r²SCAN gives an interstitial C impurity at the (1 -4 0)/(-10 -2 7) asymmetric Σ51 boundary, 48.9°, in bcc Mo (site ranked 3 of 123 from the most stable by a learned potential, 0.81 solute atoms per nm²) (remark: not checked against measurements) a segregation energy from its most stable site in bulk Mo (negative if bound) of -2.33 eV.